zirconium nickel silicide (ZrNi2Si2) [I4/mmm, tetragonal], uniaxial strain ε = +1.5% along [001] / DFT (PBEsol) / phonon-limited resistivity at 300 K: 12 μΩ cm
MgCd3F8 [Immm] / r2SCAN meta-GGA / mean distance from Cd to its 6 nearest neighbours: 2.228 Å
zirconium titanium nickel silicide (ZrTi2Ni3Si3) [P3m1, trigonal] / r2SCAN meta-GGA / lowest optical phonon at the zone centre (negative if imaginary): 122.8 cm⁻¹
Ag2Sc2S3Se [C2, monoclinic], under biaxial strain of +2% in the (001) plane, other dimensions fixed / PET-OMAD-S (machine-learned potential) / energy relative to the unstrained cell: 7.252 meV/atom / mean in-plane stress, positive in tension: 2.337 GPa
Ru2CuAl [P4mm] / HISS / theoretical band gap: 0.0 eV
intermetallic LaCoZnGa2 [I-4m2, tetragonal] / DFT (PBEsol) / formation energy: -0.4 eV per atom
AlBN2 [Cm], +0.5% biaxial strain in the (010) plane / HSE12 / theoretical smallest direct gap: 4.380 eV
intermetallic ZrTa2W3 [P4/mmm, tetragonal] / HSE06 hybrid DFT / density of states within about 0.2 eV of the Fermi level: 0.828 states/eV per atom
intermetallic Zr2MoAg [P4/mmm, tetragonal] / r2SCAN meta-GGA / density: 8.249 g/cm³ / mean distance to the nearest neighbour: 2.897 Å / lattice constant a: 3.399 Å / lattice constant c: 6.732 Å / mean distance from the Ag site to its 14 nearest neighbours: 3.174 Å
Ca4GeS5 [I4, tetragonal], constrained to the Ca4GeSe5 lattice / HSE06 hybrid DFT / theoretical smallest direct gap: 3.681 eV
Sn3SSe5 [R3, rhombohedral] / MACE-MPA-0+D3(BJ) (machine-learned potential) / volume: 25 Å³ per atom
Sr2ThLi2S5 [C2/m] / r²SCAN+SOC / formation energy: -2.1 eV per atom
ruthenium zinc gallium germanide (Ru4Zn2GaGe) [P4/mmm, tetragonal] / SevenNet-l3i5 (machine-learned potential) / formation energy: -0.1 eV per atom
titanium platinum phosphide (TiPt5P) [P4/mmm, tetragonal] / MACE-MPA-0 (machine-learned potential) / bulk modulus: 205 GPa
intermetallic Ti4In3 [P6/mmm, hexagonal] / PET-MAD-S 1.6 (machine-learned potential) / formation energy: -0.1 eV per atom
CaAg2SiSe2S2 [C2, monoclinic] / DFT (PBEsol) / formation energy: -0.7 eV per atom
CdZn3Te2Se2 [Amm2, orthorhombic] / DFT (PBEsol) / bulk modulus: 53 GPa
Mg2Si2P3Bi [C2, monoclinic] / DFT (PBEsol) / electron effective mass: 0.28 electron masses
CsRbLi4BiSb [Pmm2] / DFT-LDA / formation energy: -0.6 eV per atom
Ta3Cr [P4/mmm], +2% biaxial strain in the (100) plane, other dimensions held / r2SCAN meta-GGA / mean distance to the nearest neighbour: 2.767 Å / shortest distance from Cr to its first shell of neighbours: 2.720 Å / longest distance from Cr to its first shell of neighbours: 2.720 Å
barium strontium oxide (BaSr2O3) [Immm, orthorhombic] / WC / volume: 19 Å³ per atom
SrMgAuGe2 [I-4m2] / DFT (PBEsol) / volume: 21 Å³ per atom
InAl3Te4 [P63mc] / PET-MAD-S 1.6+D3(BJ) (machine-learned potential) / volume: 32 Å³ per atom
AgIn2PSe2 [I-4m2, tetragonal] / DFT (PBEsol) / elastic constant C44: 23.34 GPa / Poisson's ratio (Hill average): 0.356 / longitudinal speed of sound in a polycrystal: 3.878 km/s / transverse speed of sound in a polycrystal: 1.831 km/s / elastic Debye temperature: 205.3 K